First-principles data

## ordered Mg₀.₅Zn₀.₅In₂O₄ (F-43m)
DFT-PBEsol results
polycrystalline shear modulus in the Voigt-Reuss-Hill approximation: 59.66 GPa
Hill-averaged Young's modulus: 157.6 GPa
elastic stiffness constant C11: 207.4 GPa
elastic stiffness constant C12: 116.4 GPa

## AgCu2Sn (Cmcm)
DFT-PBEsol results
remark: without LO-TO splitting
highest phonon wavenumber at q = 0 (without LO–TO splitting): 200 1/cm

## Pb₃Sn₂SSe₄ (R3m), (11-20) face, 6.4 Å film
DFT-r2SCAN results
calculated electronic band gap: 0.64 eV

## TaMoGe₂Si₂ (I4₁md)
MACE-MPA-0 (machine-learned potential) results
ΔE_f: -0.28 eV per atom